First-principles data

Q: What does DFT (r2SCAN) give for BC₂Ti₃ (111) in No. 63?
A: The surface energy γ is 2.05 J m-2.

Q: What does DFT (r2SCAN) give for O3-CoNaO₂ (10-17) (no spin)?
A: The surface energy γ is 1.32 J m-2.

Task: estimate the DFT (r2SCAN) result for CSb₃Zr₅ (0001) in No. 193.
Answer: surface energy γ 1.30 J m-2

Task: estimate the DFT (r2SCAN) result for the (001) surface of Mg2MnNi2Ga in C2.
Answer: surface energy γ 1.14 J m-2